Simulation summary

crystal  symmetry  system  measured  method  remark  bulk modulus [GPa]
Si13C  Imm2  -  -  MACE-MPA-0 (machine-learned potential)  -  78
9R-zinc sulfide  -  -  ZnS (sphalerite, F-43m): bulk modulus = 77.1 GPa (298 K, adiabatic)  Stillinger-Weber (force field)  -  80
BaAl2Zr2O8  P-3  -  -  r2SCAN  -  72
Fe5Sn  P4/mmm  -  -  PET-OMat-S (machine-learned potential)  -  83
Nb2PdTe4  C2/m  -  -  PBEsol  -  87
CaMgOS  P63mc  -  -  PBEsol  -  73
GaO  Imm2  -  -  PBEsol  -  69
LiTaIrAl  F-43m  -  -  PBEsol  -  190
HfMoFe  Imma  -  -  SevenNet-0 (machine-learned potential)  -  162
Ag2Cu4Al  Imm2  -  -  EAM (force field)  doubtful: it relaxed to a cell whose proportions differ from the given one's by over 8%  110
TiW2Al5  P4/mmm  -  -  MACE-MPA-0 (machine-learned potential)  -  164
TiRhCo2  P4/mmm  -  -  PBEsol  -  246
Ti2W7  P-3m1  -  -  PET-OMat-S (machine-learned potential)  -  247
Ni2TaAl  P4/mmm  -  -  r2SCAN  -  200
Ba2Sb2O7  C2/m  -  -  MACE-MPA-0 (machine-learned potential)  -  66
GeO  Pnma  -  -  r2SCAN+rVV10  -  39
ordered Sn0.5Ge1.5O3  R3  -  -  rev-vdW-DF2  -  42
LaMnAl6  P4/mmm  -  -  HSE06  doubtful  71
KLaHf2O6  P4/mmm  lattice parameters set to KLaTi2O6 values  -  r2SCAN  -  316
Cd3Mg2Se4Te  Imm2  -  -  r2SCAN  -  48
C28H26Sn2  P-1  -  -  rVV10  -  12
Rb3N  Pm-3m  -  -  LDA  -  11
BaSnS3  Pm-3m  pressurized to 12 GPa  -  PBEsol  -  114
Ca2AuO2I  R-3m  -  -  MACE-MPA-0 (machine-learned potential)  -  56
Rb2PdNiH6  P-3m1  -  -  r2SCAN  -  28
PdNi2Zn  P4/mmm  lattice parameters set to PdNi2Al values  -  PET-OMat-S (machine-learned potential)  -  169
SrTiH4  R-3m  -  -  HSE06  -  73
ordered Cd0.25Mg0.75O  Pmm2  -  -  MACE-MPA-0 (machine-learned potential)  -  96
SrLi2Y3S6  C2/m  -  -  PET-OMat-S (machine-learned potential)  -  55
RbFeGaF6  P312  -  -  MACE-MPA-0 (machine-learned potential)  -  31
Rb2Sn2AsBi  P3m1  -  -  PBEsol  -  24
Co2Pd2Ni3  Cm  -  -  EAM (force field)  -  159